Computed values

Within PET-OMAD-S+D3(BJ) (machine-learned potential), K2MgI4 (space group Cmmm) is found to have a bulk elastic modulus of 13 GPa.